Calculated properties

Within r2SCAN+rVV10, Li4HgCdSn2S8 (space group P1) is found to have a shear modulus G of 15 GPa and an E of 41 GPa.
Pd<sub>13</sub>Te<sub>3</sub> (space group Fd-3m) was studied in r2SCAN meta-GGA, where its shear modulus G equals 25 GPa and its E equals 71 GPa.
Within r2SCAN meta-GGA, Zn3ScN3 (space group P63/mmc) is found to have a shear modulus G of 92 GPa and an E of 233 GPa.
Within r2SCAN+rVV10, CdAg<sub>2</sub>GeSe<sub>4</sub> (space group Pc) is found to have a shear modulus G of 13 GPa and an E of 35 GPa.
KNi2AlO6 (space group Cmcm) was studied in r2SCAN+U, where its shear modulus G equals 40 GPa and its E equals 102 GPa.
Sc<sub>3</sub>LaSe<sub>6</sub> (space group P2<sub>1</sub>/m) was studied in r2SCAN meta-GGA, where its shear modulus G equals 32 GPa and its E equals 84 GPa.
Sn<sub>3</sub>Te<sub>4</sub> (space group R-3m) was studied in r2SCAN+rVV10, where its shear modulus G equals 9 GPa and its E equals 24 GPa.
Sn<sub>4</sub>Rh<sub>2</sub>MnRb<sub>3</sub>O<sub>14</sub> (space group P-1) was studied in r2SCAN meta-GGA, where its shear modulus G equals 30 GPa and its E equals 78 GPa.
η-Ni<sub>3</sub>Ti (space group P6<sub>3</sub>/mmc) was studied in r2SCAN+rVV10, where its shear modulus G equals 111 GPa and its E equals 286 GPa.
Within r2SCAN+rVV10, Ga2Te3 (space group P42/mnm) is found to have a shear modulus G of 10 GPa and an E of 28 GPa.
Within r2SCAN meta-GGA, Ta<sub>2</sub>ZrSi<sub>2</sub>C<sub>2</sub> (space group R-3m) is found to have a shear modulus G of 120 GPa and an E of 300 GPa.
Be<sub>3</sub>Ir<sub>4</sub>V (space group Pmmn) was studied in r2SCAN meta-GGA, where its shear modulus G equals 137 GPa and its E equals 354 GPa.